## cubic KZnF₃(110) on a cubic ZrO₂(110) substrate
r2SCAN+rVV10 results
work of separation: 1.34 J/m²
shortest distance across: 1.90 Å
interface dipole: 1.51 eV

## Fm-3m NiSi2(110) on C2/m CuAl(10-1)
r2SCAN+rVV10 results
work of separation: 2.04 J/m²
shortest distance across: 2.21 Å
contact potential: 0.339 eV

## hexagonal Pd₂Ge(11-21) on a hexagonal Pd₂Si(11-21) substrate
r2SCAN+rVV10 results
work of separation: 3.12 J/m²
shortest distance across: 2.39 Å
contact potential: -0.148 eV

## trigonal Si₃N₄(10-10) on a cubic GaAs(110) substrate
r2SCAN+rVV10 results
work of separation: 1.28 J/m²
shortest distance across: 1.98 Å
interface dipole: -0.184 eV

## antiperovskite Na₃OCl(100) on a cubic AlSb(100) substrate, coincidence cell 2
r2SCAN+rVV10 results
work of separation: 2.61 J/m²
shortest distance across: 1.72 Å
interface dipole: -1.44 eV

## hexagonal Zr(0001) on a hexagonal Pd₂Si(0001) substrate
r2SCAN+rVV10 results
work of separation: 4.17 J/m²
shortest distance across: 2.76 Å
contact potential: -0.143 eV

## tetragonal ZnSnAs₂(100) on a cubic Ar(100) substrate
r2SCAN+rVV10 results
work of separation: 0.0190 J/m²
shortest distance across: 3.66 Å
interface dipole: -0.271 eV

## cubic LaRu₂(111) on a monoclinic Ga₄GeO₈(20-1) substrate
r2SCAN+rVV10 results
remark: this method failed a lab check: work of separation
work of separation: 1.49 J/m²

## Fd-3m Gd2Ti2O7(100) on Cmc21 Si2N2O(110)
r2SCAN+rVV10 results
work of separation: 1.58 J/m²
shortest distance across: 1.60 Å
interface dipole: -0.400 eV

## hexagonal InN(0001)A on a zircon-type CaCrO₄(100) substrate
r2SCAN+rVV10 results
work of separation: 0.976 J/m²
shortest distance across: 1.39 Å

## Pmc21 AlInN2(100) [wurtzite (11-20)] on Fm-3m AgCl(110), fit 3
r2SCAN+rVV10 results
work of separation: 1.50 J/m²
shortest distance across: 2.20 Å
interface dipole: 0.834 eV

## face-centered cubic Ag(100) on a tetragonal SrTiN₂(001) substrate
r2SCAN+rVV10 results
remark: this method failed a lab check: work of separation
work of separation: 0.834 J/m²

## monoclinic Ba₃As₁₄(010) on an orthorhombic BaMgF₄(010) substrate, coincidence cell 2
r2SCAN+rVV10 results
work of separation: 0.239 J/m²
shortest distance across: 2.80 Å
interface dipole: 1.20 eV

## F-43m AlP(111)A on R-3m RbLaO2(0001), fit 3
r2SCAN+rVV10 results
work of separation: 0.280 J/m²
shortest distance across: 3.59 Å
interface dipole: 1.50 eV

## rhombohedral Ga₂O₃(0001) on a trigonal SrMg₂As₂(0001) substrate
r2SCAN+rVV10 results
work of separation: 1.76 J/m²
shortest distance across: 2.00 Å
interface dipole: 0.297 eV

## hexagonal Mg(0001) on a trigonal TiSe₂(0001) substrate
r2SCAN+rVV10 results
work of separation: 0.921 J/m²
shortest distance across: 2.60 Å
contact potential: -1.64 eV